Simulation summary

Compound, Symmetry, Case, Theory, Remark, Result
Zr3SiO8, P4/mmm, -, PBE, -, hole mass (harmonic mean over directions) 1.076 m_e
NbMoRuCo, No. 47, -1.2% biaxial strain in the (001) plane, PBE, doubtful, energy relative to the unstrained cell 3.212 meV/atom
ScGeBiS4, -, 2D slab, r2SCAN, -, calculated smallest direct gap 1.585 eV
LaMnCoGe2, No. 119, -, PET-OMat-S (machine-learned potential), not the ground state, volume 18.0 Å³ per atom
CoF2, -, 2D slab, HSE06, -, ionization energy 8.43 eV
KI, -, 2D slab, LDA, -, calculated smallest direct gap 3.981 eV
FeNi5O6, No. 12, -, PBEsol, not the ground state, density of states within about 0.4 eV of the Fermi level 0.887 states/eV per atom; spin polarisation near the Fermi level -52.19 %; largest spin moment on one atom 3.756 μB
Ga2NP, No. 156, -, PBEsol, -, volume 15.5 Å³ per atom
MgCrO2, No. 123, -, PBEsol, not the ground state, density of states within about 0.2 eV of the Fermi level 0.565 states/eV per atom; mean Fermi velocity 2.772 10⁵ m/s; spin polarisation near the Fermi level 55.22 %; largest spin moment on one atom 1.914 μB
RhIrO4, Pmn21, +2.25% uniaxial strain along [100], PBEsol, -, longest distance from Rh to its first shell of neighbours 1.999 Å; mean transverse strain -0.741 %
FeGa3, No. 136, on the lattice of IrGa3, PBEsol, -, mean distance to the nearest neighbour 2.456 Å; mean distance from the Fe site to its 8 nearest neighbours 2.508 Å
Na2LiSbO4, No. 187, -, PBEsol, -, volume 13.0 Å³ per atom
MnPtNi6, Fm-3m, -, PBEsol, doubtful, spin polarisation near the Fermi level -46.39 %
ordered Ge1.5Si1.5N4, No. 166, -, PET-OMAD-S+D3(BJ) (machine-learned potential), -, volume 8.9 Å³ per atom
ordered GaP0.2As0.8, No. 82, -, PET-OMat-S (machine-learned potential), -, lowest optical phonon at the zone centre (negative if imaginary) 86.36 cm⁻¹
LaAgSb2, No. 129, "+2.4% biaxial strain in the (100) plane, other dimensions held", PBEsol, -, "energy relative to the unstrained cell 13.56 meV/atom; mean in-plane stress, positive in tension 3.379 GPa"